loss of one H atom from adsorbed CH2CHO to the Ru(0001) surface, leaving CH2CO* and H* | rev-vdW-DF2 | dTS(C-H), breaking bond 1.54 angstrom | modulus of the imaginary harmonic frequency of the transition structure on a rigid slab 706 cm⁻¹ | q_ads(TS), net Bader charge -0.62 e | ZPE correction to the forward barrier -0.14 eV